DFT results

reactant-side complex (gas-phase protolysis, YCl3 + CH3OH → Y(CH3O)Cl2 + HCl), multiplicity: singlet | ωB97X-D3(BJ) | Y-Cl distance (bond that the reaction breaks) 2.46 Å | Y-Cl Mayer bond order (bond that the reaction breaks) 0.95 | H-O distance (bond that the reaction breaks) 0.97 Å | H-O Mayer bond order (bond that the reaction breaks) 0.94 | Y-O distance (bond that the reaction forms) 2.30 Å | Y-O Mayer bond order (bond that the reaction forms) 0.31
amorphous In-Ga-Zn-O (In:Ga:Zn = 1:4:1), O vacancy holding one H (charge 0; as H on metal; the missing O was bonded to 1 In and 2 Ga; nearest metals Ga at 1.7 Å, In at 2.2 Å, Ga at 2.9 Å, Ga at 3.2 Å and Ga at 3.6 Å) | HSE06 on r²SCAN geometries (remark: not checked against measurements; a learned potential made the glass; it may ionize in a larger cell; this form is never the stable one in HSE06) | standard deviation of the whole ESR pattern from In, Ga and H hyperfine splittings 135.0 mT | standard deviation of the whole ESR pattern from In, Ga and H hyperfine splittings (without the nucleus that adds most) 12.0 mT | participation ratio of the spin (as a share of a cell of about 170 atoms) 0.028
adsorbed SiH3CH3 on iPr-dad-precovered (0.6 nm⁻²) Ni/Si-terminated NiSi(111), 1.54 nm² cell, iPr-dad: 1,4-diisopropyl-1,4-diazabutadiene | rev-vdW-DF2 (remark: this method missed its lab check on clean surfaces; an adsorbed state may be short-lived; the clean surface's cell may differ in width) | change in adsorption energy from the clean surface (positive if weaker) -0.01 eV
reconstructed amorphous SiO2 with OH, plus 4.1 HF per nm², recoil ejection of SiF2(OH) from the surface, SiF2(OH) with 1 Si-O bond to the surface given a translational kick straight out along the normal, its Si starting 2.76 Å under the highest atom, in a 1.45 nm² cell at 0 K | HSE06 on r²SCAN geometries (remark: not checked against measurements; a learned potential made the glass) | frozen-atom removal energy (to take neutral SiF2(OH) far away with every atom frozen) 7.06 eV
gas-phase protolytic ligand exchange between ScCl3 and CH3C(O)OH forming Sc(CH3C(O)O)Cl2 and HCl | ωB97M-V//ωB97X-D3(BJ) (remark: this method missed its lab check on activation energies; the saddle lies below the separated products) | activation enthalpy at 298 K (from separated reactants, singlet path) -80.4 kJ/mol
aqueous cleavage of the Si-O bond of Si(OSiH3)2(SiH3)-OSiH3 (a cluster model of silicon's native oxide) by H3PO4, microsolvated by 3 extra waters, 1 mol/L etchant, associative route | r²SCAN-D4/SMD//B3LYP-D4 (remark: this method missed its lab check; the change with temperature is unreliable) | log10 of the Eyring rate per bond in s⁻¹ (80 °C, 1 mol/L of etchant) 0.1 | log10 of the Eyring rate per bond in s⁻¹ (160 °C, 1 mol/L of etchant) 0.2
hafnon (hafnium silicate), P_Si-F_O pair, charge -1, spin 1/2, about C1 symmetry, nucleus: O with 1 P at 1.70 Å and 2 Hf at 2.11 to 2.16 Å, 1.7 Å from the atom with the most spin | PBEsol on HSE06 geometries (remark: this charge is never the stable one) | isotropic ¹⁷O hyperfine coupling a -61.0 MHz | axial ¹⁷O hyperfine coupling b (A∥ = a + 2b) -16.1 MHz | quadrupole coupling eQVzz/h of ¹⁷O -2.85 MHz | net spin on the atom (in its Voronoi cell) 0.112 electrons
bixbyite dysprosium oxide, Ti_i defect | HSE06 (remark: a lower state may be missing; this method missed its lab check) | highest stable charge 4 e